PBEsol + Kubo-Greenwood run on TaN (space group Fm-3m), randomly placed Ta vacancies, 12.0 per 100 lattice sites, or 24% of the Ta sites, atoms at rest, averaged over directions (remark: not checked against measurements; the true value may be far higher, owing to localization; the perfect host distorts too; part may come from the host's own distortion) finished: residual (zero-temperature) resistivity = 278 uOhm cm, ratio of residual resistivity ρ_0 to defect content = 23 μΩ cm per % of sites
DD-RSH-CAM run on 2H-tungsten(IV) selenide (space group P6_3/mmc), Zn-on-W substitution (Zn_W) (remark: a charge may not be stable) finished: highest stable defect charge state = 1 e
RPBE//r2SCAN+rVV10 run on Si(111), with one H on each top Si atom, etch step (*Si)SiCl3 → *SiCl + SiCl2(g) (SiCl2 leaving; once the site has reacted with 2 HCl), 1.15 nm² cell (remark: r2SCAN+rVV10 missed its lab check on desorption) finished: E_rxn to the isolated products = 0.76 eV, E_des(product) = -0.18 eV
HSE06 run on hafnium(IV) oxide (space group Pca2_1), Cr-on-Hf substitution (Cr_Hf) (remark: this method missed its lab check) finished: lowest stable defect charge state = -2 e
r2SCAN run on amorphous InGaZnO4, O atom (bonded to 2 In and 2 Zn; to 1 In and 2 Zn without the defect; 2.72 Å from the defect) at interstitial H (charge -1; as a hydroxyl; nearest metals Zn at 2.1 Å, Ga at 2.4 Å, In at 2.5 Å, Zn at 2.6 Å and Zn at 2.7 Å) (remark: such values missed their lab check; a learned potential made the glass; metals trap two of the electrons, and in HSE06 such forms are almost never as stable as charge +1; includes a lasting rearrangement of the glass) finished: ¹⁷O quadrupole coupling constant (C_Q) = 2.73 MHz, EFG tensor asymmetry = 0.50
B2GP-PLYP-D3(BJ)//ωB97X-D3(BJ) run on gas-phase dissociation MoCl5(NHtBu) → MoCl4(NHtBu) + Cl (remark: not checked against measurements; the neutral has a lower form) finished: bond dissociation energy at 0 K = 1.61 eV
harmonic transition-state theory on r2SCAN+rVV10//rev-vdW-DF2 run on CHCC(a) → CCC(a) + H(a) on the Mo(111) facet (remark: the same calculation in rev-vdW-DF2 missed its lab check on barriers) finished: log10 k_f(200 °C) in s⁻¹ = 0.6, log10 k_f(300 °C) in s⁻¹ = 2.7, log10 k_f(400 °C) in s⁻¹ = 4.2, log10 of the backward rate constant in site⁻¹ s⁻¹ at 300 °C and unit coverages = 6.5
CCSD(T)//ωB97X-D3(BJ) run on dissociative electron capture by gaseous IrO2Br2 to give IrOBr2⁻ and atomic oxygen (remark: not checked against measurements; a large triples correction) finished: thermodynamic threshold (T = 0 K) = 0.45 eV
r2SCAN run on amorphous oxide of In and Zn in the atomic ratio 1:5, Zn atom (bonded to 4 O; 3.28 Å from the defect) at an O vacancy holding one H (charge -1; as H on metal; the missing O was bonded to 4 Zn; nearest metals Zn at 1.8 Å, Zn at 1.9 Å, Zn at 2.1 Å, Zn at 2.7 Å and Zn at 3.1 Å) (remark: such values missed their lab check; a learned potential made the glass; it may ionize in a larger cell; metals trap two of the electrons, and in HSE06 such forms are almost never as stable as charge +1) finished: QCC C_Q for Zn-67 = -18.1 MHz, EFG tensor asymmetry = 0.73
RPBE on rescaled r2SCAN geometries run on aluminium (space group Fm-3m), substitutional-interstitial Ru-N pair (Ru on the Al site), 108 atoms in the defect-free supercell (remark: not checked against measurements; takes r2SCAN's k-mesh correction, which is too large for this functional; may not be converged with the k-mesh) finished: E_bind for the most energetically favourable geometry found (positive if bound) = 0.086 eV
r2SCAN+rVV10 run on Er-doped tetragonal (P42/nmc) Hf0.5Zr0.5O2 with Er on 6.25% of cation sites and compensating vacancies on 1.56% of O sites, fully relaxed Hf15Zr15Er2O63 supercell, one special quasi-random structure (remark: not checked against measurements; 4f levels left out) finished: calculated band-gap energy (counting any defect levels) = 4.7 eV
HSE06 run on B4 ZnO with 8.33% Se occupancy of the anion site, Zn48O44Se4 supercell, cell shape and volume relaxed to zero stress (remark: not checked against measurements) finished: static k value perpendicular to the c-axis at fixed strain = 8.78, static k value along c at fixed strain = 10.04